Simulation summary

| crystal | symmetry | theory | polar well depth [meV atom⁻¹] | polarisation switching energy barrier Eb [meV atom⁻¹] |
|---|---|---|---|---|
| Be₄OF₆ | P6₃mc | r2SCAN+rVV10, an upper bound | 242.9 | 242.9 |
| MgBaF₄ | Cmc2₁ | DFT (r2SCAN) | 7.6 | 7.6 |
| Rb₃(OH)₃·2H₂O | Pm | r2SCAN+rVV10 | 91.4 | 91.4 |